First-principles data

Ba4Fe3F14 (P-62m)
functional: PBE+U
magnetic moment per atom: 0.19 μB per atom

MgMn2Se3 (Cmcm)
functional: mBJ
magnetic moment per atom: 0.00 μB per atom

ZrMn6Al3As3 (P-6m2)
functional: DFT (LDA)
magnetic moment per atom: 0.81 μB per atom

Ba2FeNbO6 (barium ferroniobate) (P4/mmm), (110)-layered antiferromagnetic order
functional: HSE03
magnetic moment per atom: 0.00 μB per atom

NiGa2O4 (nickel gallium oxide) (I4/mmm)
functional: r²SCAN+rVV10
magnetic moment per atom: 0.24 μB per atom

YFeO3 (YFO) (R3c)
functional: PBEsol+U
magnetic moment per atom: 0.00 μB per atom

Hf2TiWO8 (Pmmm), +2.4% uniaxial strain along [100]
functional: r²SCAN+rVV10
magnetic moment per atom: 0.17 μB per atom

Ba6ZnV2O12 (C2/m)
functional: PBE+U
magnetic moment per atom: 0.00 μB per atom

SrCrGe3O9 (Cc)
functional: DFT-r2SCAN
magnetic moment per atom: 0.14 μB per atom

VHI (P63/mmc)
functional: DFT (LDA)
magnetic moment per atom: 1.00 μB per atom

MnCoPd3Pt3 (Pmm2)
functional: RPBE
magnetic moment per atom: 0.99 μB per atom

fcc nickel
functional: rSCAN
magnetic moment per atom: 0.71 μB per atom
experimental value: saturation moment per atom = 0.62 μB (fcc)